1. WSeTe (space group No. 186): HSE06@PBE calculated band gap 1.2 eV
2. AlNbAs2Br2 (space group Pm): PET-MAD-S 1.6+D3(BJ) (machine-learned potential) (remark: without LO-TO splitting) highest zone-center phonon 320 cm⁻¹